tetragonal InRu3V2 (P4/mmm, tetragonal) / r²SCAN+rVV10 / formation energy from the elements: -0.31 eV atom⁻¹
SrLaNi2N2 (P-4m2) / DFT-PBEsol / formation energy from the elements: -0.79 eV atom⁻¹
MoCr8 (I4/mmm) / DFT-r2SCAN / formation energy from the elements: 0.27 eV atom⁻¹
Sr2EuCaMg2 (I4/mmm) / DFT-r2SCAN (remark: not the ground state) / formation energy from the elements: -0.03 eV atom⁻¹
tetragonal AuNbTi (P4/nmm, tetragonal) / DFT (LDA) / formation energy from the elements: -0.33 eV atom⁻¹
Be2CdZn2Te5 (R3m) / DFT-PBEsol / formation energy from the elements: -0.33 eV atom⁻¹
tetragonal Be2SrAs2 (I4/mmm, tetragonal) / DFT-r2SCAN / formation energy from the elements: -0.74 eV atom⁻¹
rhombohedral Bi2Sb2S3Te3 (R-3m, rhombohedral) / DFT (LDA) / formation energy from the elements: -0.25 eV atom⁻¹
cubic In2Cu6N (Fm-3m, cubic) / SOGGA / formation energy from the elements: 0.17 eV atom⁻¹
ZrHfTiO (Immm) / BLYP / formation energy from the elements: -1.43 eV atom⁻¹
orthorhombic CaCl2 (Pnnm) / r²SCAN+D3(BJ) (remark: doubtful: it includes the strain energy of another functional's geometry) / formation energy from the elements: -2.80 eV atom⁻¹; vs experiment: formation enthalpy = -2.7464 eV/atom (hydrophilite, 298 K)
tetragonal Ni2Ce3O6 (I4/mmm, tetragonal) / DFT-HSE06 (remark: doubtful: it includes the strain energy of another functional's geometry) / formation energy from the elements: -2.89 eV atom⁻¹
Rb2Ag2HfS4 (C222) / AM05 (remark: doubtful: it includes the strain energy of another functional's geometry) / formation energy from the elements: -0.99 eV atom⁻¹
tetragonal Zn2Ni2La4BC (I4/mmm, tetragonal) / AM05 / formation energy from the elements: -0.17 eV atom⁻¹
orthorhombic NiMo3Nb4 (Pmmm, orthorhombic) / DFT-PBEsol / formation energy from the elements: -0.09 eV atom⁻¹
Mg2PtZn (Fm-3m) / rSCAN (remark: doubtful: it includes the strain energy of another functional's geometry) / formation energy from the elements: -0.53 eV atom⁻¹
monoclinic Sn2Mg2Se3Te (Cm, monoclinic) / DFT-r2SCAN / formation energy from the elements: -0.79 eV atom⁻¹
Zr3S4Se2 (P3m1) / r²SCAN+rVV10 / formation energy from the elements: -1.78 eV atom⁻¹
monoclinic ZrHf2S4Se2 (Cm, monoclinic) / HSE06+D3(BJ) / formation energy from the elements: -1.76 eV atom⁻¹
HfZrCu2 (P4mm) / DFT-r2SCAN / formation energy from the elements: -0.14 eV atom⁻¹
cubic ZnZr3C (Pm-3m, cubic) / PET-MAD-S 1.6 (machine-learned potential) / formation energy from the elements: -0.48 eV atom⁻¹
tetragonal Sc2MgSiO6 (I4/m, tetragonal) / DFT-PBEsol / formation energy from the elements: -3.05 eV atom⁻¹
Ba2LuBiO6 (Fm-3m) / r²SCAN+D3(BJ) / formation energy from the elements: -2.73 eV atom⁻¹
Ba2Zn4AlGaGe2 (Amm2) / BEEF-vdW / formation energy from the elements: -0.36 eV atom⁻¹